Calculated properties

Compound & Symmetry & System & Method & Calculated Eg [eV] \\
\hline
orthorhombic LuScNb2Si2 & Ima2 & - & HSEsol & 0.00 \\
tetragonal Cr2Co3Cu & P4/mmm & - & LDA & 0.00 \\
Rh4NiSi2 & R-3m & - & HSE06 & 0.00 \\
Ba2Al2O5 & P4/mmm & on the lattice of Ba2Sc2O5 & LDA & 0.92 \\